Calculated properties

ωB97M-V/SMD//B3LYP-D4 with no outer waters run on aqueous conversion of [Zn(C2O4)(OH)(H2O)2]⁻ (distorted trigonal bipyramidal, singlet, ligand bound by 2 carboxyl O) to [Zn(C2O4)(OH)(H2O)3]⁻ (octahedral, singlet, ligand bound by 2 carboxyl O), balanced by liquid water; ligand, in any protonation state: oxalate (remark: not checked against measurements) finished: standard Gibbs energy change at 25 °C = 11.4 kJ/mol
DD-PBE0 run on N_O defect in a-In-Ga-O (In/Ga = 1/2), O site whose first shell was Ga (1.93, 1.95, 1.97 Å) and In (2.15 Å), electron chemical potential at the CBM, atomic chemical potentials set by ½N₂ and ½O₂ (remark: a learned potential made the glass; not checked against measurements, and a related check on crystals missed; a single hole may be bound too weakly; one site in one model; may include the glass's own relaxation; includes a lasting rearrangement of the glass) finished: formation energy (charge 0) = 4.69 eV
r2SCAN run on low-density amorphous InGaZnO₄ (5.24 g/cm³), In atom (bonded to 5 O; 2.99 Å from the defect) at interstitial H (charge -1; as H on metal; nearest metals Zn at 1.7 Å, Zn at 1.8 Å, Zn at 2.9 Å, In at 3.0 Å and Ga at 3.6 Å) (remark: not checked against measurements; a learned potential made the glass; usually not the lowest form at this charge; includes a lasting rearrangement of the glass; without the cell's charged background, about 0.2 eV higher per unit of positive charge; with the core hole its sign may differ) finished: initial-state In 1s binding-energy shift (relative to its element's mean in the defect-free film) = 0.23 eV, initial-state In 1s binding-energy shift (relative to the same atom without the defect) = -0.07 eV
r2SCAN+rVV10 run on a free-standing (111) film of 5 cation layers cut from monoclinic (P21/c) Hf0.5Zr0.5O2, Hf and Zr in alternate planes, with 2 × (O replaced by NH) on each face per 49 Å² cell (remark: not checked against measurements) finished: surface energy (mean of both faces, relative to the crystal and free NH3 and H2O at 0 K) = 2.27 J/m2, energy relative to the bulk monoclinic (P21/c) phase and free NH3 and H2O at 0 K = 695.2 meV per cation, energy change from the bare film (per O replaced by NH, taking up NH3 and giving off H2O, negative if favorable) = 0.963 eV